DFT (r2SCAN) predicts that Sr3Cu2Sn4 (C2/m, monoclinic) has a DOS at EF with SOC of 0.47 per eV per atom.
r2SCAN+rVV10 shifted to the HSE06 gap gives Tl3La2NdSe6 (C2/m, monoclinic) a real part of the refractive index for E ∥ a at 589 nm of 2.89, an index of refraction for b-polarized light (589 nm) of 2.89 and a n(589 nm, E ⊥ ab) of 2.91.
DFT (r2SCAN) predicts that Sr2Ir (Fm-3m) has a Fermi-level DOS projected onto Sr 4d orbitals (per eV per Sr atom) of 0.80 and a Fermi-level DOS projected onto Ir 5d orbitals (per eV per Ir atom) of 0.51.
r2SCAN+rVV10 gives La5Zn2N2 (Ima2, orthorhombic) a Zn-site Vzz of 4.43 ×10²¹ V/m², an asymmetry parameter η of the Zn EFG tensor of 0.56, an unsigned quadrupole coupling constant (QCC) of Zn of 13.1 MHz and a Zn NQR frequency ν_NQR (highest line) of 3.72 MHz.
DFT (r2SCAN) gives TaNi2Cu (Pmmn, orthorhombic) a reflectance at a wavelength of 450 nm of 57 %, a reflectance at a wavelength of 550 nm of 54 %, a reflectance at a wavelength of 633 nm of 54 % and a reflectance at a wavelength of 650 nm of 54 %.
r2SCAN+rVV10 gives HgH2SeBr2 (Cmc21, orthorhombic) an n-type DOS effective mass of 0.38 mₑ, a conduction-band effective DOS at 300 K of 5.9e+18 cm⁻³, an E_CB2 − E_CB1 of 0.40 eV, an effective mass of holes of 2.3 mₑ, a valence-band density-of-states effective mass of 3.6 mₑ and an effective DOS Nv (T = 300 K) of 1.7e+20 cm⁻³.
DFT (r2SCAN) gives TaV2B (Cmcm, orthorhombic) an avg. Bader vol. (Ta) of 16.1 Å^3, an avg. Bader vol. (V) of 10.9 Å^3 and an avg. Bader vol. (B) of 11.8 Å^3.
r2SCAN+rVV10 predicts that Y2PdTe (R-3m) has an interband ε2 at 3 eV of 8.9 and an interband ε2 at 5 eV of 9.6.
DFT (r2SCAN) predicts that HfH2Se (R3m, rhombohedral) has a linear pressure coefficient of Eg of -11.3 meV/GPa, a computed band gap volume deformation potential of 1.29 eV, a computed hydrostatic deformation potential of the lowest direct gap (dE/d ln V) of 1.08 eV and a bulk modulus −V(∂P/∂V) of 114 GPa.
r2SCAN+U gives Ag2ZnFeO4 (P2/m, monoclinic) a net magnetic moment μ of 0.52 Bohr magnetons per atom.
DFT (r2SCAN) predicts that AgScPuS4 (Imma, orthorhombic) has an electron band mass of 31.00 mₑ.
DFT (r2SCAN) gives BaNiS2 (P4/nmm, tetragonal) a reflectance at a wavelength of 450 nm of 20 %, a reflectance at a wavelength of 550 nm of 16 %, a reflectance at a wavelength of 633 nm of 20 % and a reflectance at a wavelength of 650 nm of 22 %.
r2SCAN+rVV10 predicts that C11H19NO6 (P-1, triclinic) has an avg. Bader vol. (C) of 7.1 Å^3, an avg. Bader vol. (H) of 5.2 Å^3, an avg. Bader vol. (O) of 16.9 Å^3 and an avg. Bader vol. (N) of 12.3 Å^3.
DFT (r2SCAN) predicts that BiNbO4 (bismuth orthoniobate) (P-1, triclinic) has a bulk modulus B0 of 88 GPa.
r2SCAN+rVV10 predicts that Sr2IrZn (R3m) has a ρ × λ (worst axis) of 16.9 ×10⁻¹⁶ Ω m².
DFT (r2SCAN) gives LaYPd2 (Amm2) an interband ε2 at 3 eV of 10 and an interband ε2 at 5 eV of 8.1.